Computed values

a 6-atom Co cluster on Si(111), with one CH3 on each top Si atom, lowest form found, unreacted with the surface
functional: r2SCAN+rVV10
remark: this method missed its lab check; a larger cell may hold a lower, longer shape; rests on an intact structure that is metastable against reacting with the surface; the reference is hcp Co, though this method puts fcc lower
energy per atom relative to the bulk metal: 2.36 eV

a 2-atom Ni cluster on α-cristobalite SiO2(101) with 4.9 F per nm², lowest form found, unreacted with the surface
functional: r2SCAN+rVV10
remark: this method missed its lab check; rests on an intact structure that is metastable against reacting with the surface; the flat form isn't level
energy per atom relative to the bulk metal: 3.28 eV
binding energy per atom against free atoms (positive if bound): 1.57 eV

Pt_5 cluster on the clean m-HfO2(-111) surface, lowest-energy isomer identified, without surface reaction
functional: r2SCAN+rVV10
remark: this method missed its lab check
energy per atom relative to the bulk metal: 1.64 eV
binding energy per atom against free atoms (positive if bound): 4.47 eV
energy to split into adsorbed clusters of 3 and 2 atoms: 1.89 eV

Mo_2 cluster on hydroxylated α-Al2O3(0001) with 15.3 bridging OH groups per nm², lowest-energy isomer identified, without surface reaction
functional: r2SCAN+rVV10
remark: this method missed its lab check
energy per atom relative to the bulk metal: 4.00 eV
binding energy per atom against free atoms (positive if bound): 1.99 eV